Compound & Case & Method & Remark & ²⁵Mg isotropic hyperfine coupling constant [MHz] & Axial component b of the ²⁵Mg hyperfine tensor (A_∥ = A_iso + 2b) [MHz] \\
\hline
rocksalt MgO & nitrogen–vacancy defect pair (N_O–V_Mg), charge -1, spin 1, about C2v symmetry, nucleus: Mg with 5 O at 2.01 to 2.09 Å and 1 N at 2.24 Å, 2.24 Å from the atom with the most spin & PBEsol on HSE06 geometries & the isotropic part lacks core polarization & -0.87 & -0.83 \\